## Pb2SbBr (R-3m)
HSE06 with spin-orbit coupling results
narrowing of HSE06's band gap by spin-orbit coupling: 0.09 eV
band gap by HSE06 without spin-orbit coupling: 0.09 eV